Simulation summary

1. O1 Pd1 Ti3 (Cmcm, orthorhombic): r²SCAN volumetric mass density 6.48 g/cm^3, formation energy ΔEcp relative to the most competing phases 27 meV/atom, atomization energy per atom 5.60 eV per atom, DOS at the Fermi level 0.69 per eV per atom